Simulation summary

β-platinum(IV) oxide in No. 58 (+2.4% biaxial strain in the (001) plane) was studied in DFT (r2SCAN) (remark: without LO-TO splitting), where its highest optical phonon frequency at Γ equals 670 1/cm. In the lab, unstrained PtO2 (α, P-3m1) shows a highest zone-centre phonon of 560 cm⁻¹ (Eg, highest of Raman-active modes only, Raman scattering).
Within PET-OMat-S+D3(BJ) (machine-learned potential), Al₃Se₂S in No. 8 (remark: without LO-TO splitting) is found to have a highest optical phonon frequency at Γ of 469 1/cm.